First-principles data

[r2SCAN+rVV10 shifted to the HSE06 gap] C18H16FNO2S2 (space group P-1): principal refractive index at 589 nm (23° from b) = 1.60, refractive index at 13° from [001] at a wavelength of 589 nm = 1.91, principal refractive index at 589 nm (40° from a) = 2.06
[r2SCAN shifted to the HSE06 gap] trigonal rubidium barium aluminum fluoride (RbBaAlF₆) (space group P-31c, trigonal): ordinary index no at 589 nm (E ⊥ c) = 1.46, index of refraction along c at a wavelength of 589 nm = 1.45
[r2SCAN shifted to the HSE06 gap + spin-orbit coupling] monoclinic sodium bismuth indium oxide (Na₂BiInO₄) (space group P2/m, monoclinic): refractive index n for 589 nm light polarised normal to (001) = 2.16, b-axis refractive index at 589 nm = 2.30, na(589 nm) = 2.37
[r2SCAN shifted to the HSE06 gap] tetragonal calcium tin fluoride (CaSnF₄) (space group P4/mmm, tetragonal): ordinary index no at 589 nm (E ⊥ c) = 1.77, index of refraction along c at a wavelength of 589 nm = 1.75
[r2SCAN+rVV10 shifted to the HSE06 gap] monoclinic MgH₂Cl₂ (space group C2/m, monoclinic): refractive index at 13° from [001] at a wavelength of 589 nm = 1.57, b-axis refractive index at 589 nm = 1.59, principal refractive index at 589 nm (14° from a) = 1.62
[r2SCAN+U+rVV10 shifted to the HSE06 gap] trigonal rubidium lithium chromium bromide (Rb₂LiCrBr₆) (space group P-3m1, trigonal): ordinary index no at 589 nm (E ⊥ c) = 1.95, index of refraction along c at a wavelength of 589 nm = 1.93
[r2SCAN+U shifted to the HSE06 gap] Li3TiV4O8 (space group C2/m): b-axis refractive index at 589 nm = 2.07, principal refractive index at 589 nm (54° from a) = 2.51, refractive index at 19° from [001] at a wavelength of 589 nm = 3.08
[r2SCAN shifted to the HSE06 gap] β′-Gd₂Mo₃O₁₂: na(589 nm) = 1.96, b-axis refractive index at 589 nm = 1.96, index of refraction along c at a wavelength of 589 nm = 1.99; vs lab value: refractive index = 1.848 (orthorhombic, class mm2, single crystal, at 633 nm, in the basal plane, 300 K), refractive index = 1.8915 (orthorhombic, single crystal, at 632.8 nm, greatest principal value)
[r2SCAN shifted to the HSE06 gap] melilite-type Sr₂ZnGe₂O₇: ordinary index no at 589 nm (E ⊥ c) = 1.73, index of refraction along c at a wavelength of 589 nm = 1.77
[r2SCAN shifted to the HSE06 gap] monoclinic RuP₃O₉ (space group P2₁/c, monoclinic): b-axis refractive index at 589 nm = 1.64, principal refractive index at 589 nm (50° from a) = 1.64, refractive index at 33° from [001] at a wavelength of 589 nm = 1.71
[r2SCAN+rVV10 shifted to the HSE06 gap] K3Na2InBr6 (space group C2/m): b-axis refractive index at 589 nm = 1.82, principal refractive index at 589 nm (34° from a) = 1.82, refractive index at 46° from [001] at a wavelength of 589 nm = 1.84
[r2SCAN+rVV10 shifted to the HSE06 gap] C5H8Cu2N4 (space group Pna21): na(589 nm) = 1.89, b-axis refractive index at 589 nm = 1.81, index of refraction along c at a wavelength of 589 nm = 1.90
[r2SCAN+U shifted to the HSE06 gap] monoclinic calcium niobium tungsten oxide (CaNbWO₆) (space group Pc, monoclinic): principal refractive index at 589 nm (54° from a) = 2.09, b-axis refractive index at 589 nm = 2.19, refractive index at 28° from [001] at a wavelength of 589 nm = 2.46
[r2SCAN shifted to the HSE06 gap] BiGaO3 (space group Pmc21): na(589 nm) = 2.38, b-axis refractive index at 589 nm = 2.28, index of refraction along c at a wavelength of 589 nm = 2.24
[r2SCAN+rVV10 shifted to the HSE06 gap] monoclinic lithium protactinium bromide (LiPaBr₆) (space group C2/m, monoclinic): b-axis refractive index at 589 nm = 2.02, refractive index at 55° from [001] at a wavelength of 589 nm = 2.06, principal refractive index at 589 nm (35° from a) = 2.08
[r2SCAN+rVV10 shifted to the HSE06 gap] monoclinic C₂H₃KN₁₀O₃ (space group P2₁/c, monoclinic): refractive index at 39° from [001] at a wavelength of 589 nm = 1.44, principal refractive index at 589 nm (32° from a) = 1.91, b-axis refractive index at 589 nm = 1.98
[r2SCAN+rVV10 shifted to the HSE06 gap] tetragonal lead magnesium chloride (Pb₂MgCl₆) (space group P4₂/mnm, tetragonal): ordinary index no at 589 nm (E ⊥ c) = 1.97, index of refraction along c at a wavelength of 589 nm = 2.02
[r2SCAN+rVV10 shifted to the HSE06 gap] C8H6F8N4O8 (space group P21/c): b-axis refractive index at 589 nm = 1.47, refractive index at 7° from [001] at a wavelength of 589 nm = 1.59, n(589 nm) nearly ⊥ bc = 1.67
[r2SCAN shifted to the HSE06 gap] tetragonal strontium tin oxide (Sr₂SnO₄) (space group P4₂/ncm, tetragonal): ordinary index no at 589 nm (E ⊥ c) = 1.88, index of refraction along c at a wavelength of 589 nm = 1.90
[r2SCAN shifted to the HSE06 gap] monoclinic LaMoO₄F (space group P2₁/c, monoclinic): principal refractive index at 589 nm (30° from a) = 1.92, refractive index at 52° from [001] at a wavelength of 589 nm = 1.96, b-axis refractive index at 589 nm = 1.97
[r2SCAN+rVV10 shifted to the HSE06 gap] Cs2KScAs2 (space group Ibam): na(589 nm) = 2.67, b-axis refractive index at 589 nm = 2.79, index of refraction along c at a wavelength of 589 nm = 3.03
[r2SCAN shifted to the HSE06 gap + spin-orbit coupling] monoclinic Cs₂UO₂Br₄ (space group P2₁/c, monoclinic): principal refractive index at 589 nm (17° from a) = 1.79, b-axis refractive index at 589 nm = 1.85, refractive index at 31° from [001] at a wavelength of 589 nm = 1.85
[r2SCAN+rVV10 shifted to the HSE06 gap] monoclinic Sb₂AsP (space group Cm, monoclinic): principal refractive index at 589 nm (6° from a) = 4.27, index of refraction at 589 nm almost perpendicular to the ab-plane = 4.92, b-axis refractive index at 589 nm = 5.87
[r2SCAN+rVV10 shifted to the HSE06 gap] monoclinic Cd₂As₃I (space group C2/c, monoclinic): b-axis refractive index at 589 nm = 3.67, refractive index n at 589 nm for polarisation normal to (100) = 3.80, index of refraction along c at a wavelength of 589 nm = 4.15
[r2SCAN shifted to the HSE06 gap] monoclinic sodium cerium fluoride (Na₃CeF₇) (space group Cm, monoclinic): principal refractive index at 589 nm (23° from a) = 1.47, refractive index at 16° from [001] at a wavelength of 589 nm = 1.48, b-axis refractive index at 589 nm = 1.50
[r2SCAN shifted to the HSE06 gap] orthorhombic Li₂(NH₃BH₃)(BH₄)₂ (space group Pnma, orthorhombic): na(589 nm) = 1.59, b-axis refractive index at 589 nm = 1.59, index of refraction along c at a wavelength of 589 nm = 1.58
[r2SCAN+U shifted to the HSE06 gap] Bi2NiGeO6 (space group R3): ordinary index no at 589 nm (E ⊥ c) = 2.42, index of refraction along c at a wavelength of 589 nm = 2.37
[r2SCAN shifted to the HSE06 gap] monoclinic Ag₂SnTeO₆ (space group C2/m, monoclinic): b-axis refractive index at 589 nm = 2.43, refractive index at 14° from [001] at a wavelength of 589 nm = 2.59, principal refractive index at 589 nm (22° from a) = 2.71
[r2SCAN shifted to the HSE06 gap] orthorhombic FeGeOTe (space group P2₁2₁2₁, orthorhombic): na(589 nm) = 2.99, b-axis refractive index at 589 nm = 3.28, index of refraction along c at a wavelength of 589 nm = 3.18
[r2SCAN+rVV10 shifted to the HSE06 gap] monoclinic Tl₃Pb₂SbS₆ (space group C2/m, monoclinic): refractive index at 38° from [001] at a wavelength of 589 nm = 2.80, b-axis refractive index at 589 nm = 3.19, principal refractive index at 589 nm (20° from a) = 3.23
[r2SCAN shifted to the HSE06 gap] tetragonal copper zirconium sulfide (Cu₄ZrS₄) (space group I-42m, tetragonal): ordinary index no at 589 nm (E ⊥ c) = 2.99, index of refraction along c at a wavelength of 589 nm = 2.95
[r2SCAN+rVV10 shifted to the HSE06 gap] monoclinic bismuth scandium sulfide (BiScS₃) (space group P2₁/m, monoclinic): principal refractive index at 589 nm (27° from a) = 3.02, b-axis refractive index at 589 nm = 3.17, refractive index at 41° from [001] at a wavelength of 589 nm = 3.40